Ta3Al (Pm-3n) by r2SCAN meta-GGA => G-modulus 38 GPa, E-modulus 107 GPa
ZrNbTe4 (C2/m) by r2SCAN meta-GGA => G-modulus 17 GPa, E-modulus 40 GPa